DFT results

formula; symmetry; case; functional; result
orthorhombic boron trifluoride; P2₁2₁2₁, orthorhombic; gap: G0W0; the Bethe-Salpeter equation (on r²SCAN's bands); "binding energy of the lowest singlet exciton by the Bethe-Salpeter equation 4.199 eV; height of the first bright exciton above the lowest singlet 1627 meV; separation of the lowest singlet from the first that isn't dark 1602 meV; total oscillator strength of the first bright exciton 0.20 per nm³; best-polarised oscillator strength of the first bright exciton 0.6 per nm³; height of the lowest singlet exciton above the lowest triplet 228.0 meV"
tetragonal V₂As₂O₇; I4₁md, tetragonal; -; r²SCAN+U; "largest atomic moment 0.69 μB; magnetisation 0.00 T; lead of parallel spins over the best other order -6 meV per magnetic atom"